DFT results

Formula; Space group; Case; Functional; DMFT gap in the paramagnetic phase [eV]; Largest long-time local moment (z component, paramagnetic DMFT) [μ_B]; max. local √⟨m_z²⟩ (DMFT) [μ_B]
NiPd2Ag; #123; double counting: fixed, bands: r2scan, kelvin: 600; r²SCAN+DMFT at 600 K with a fixed double counting, paramagnetic; 0.0; 0.73; 1.04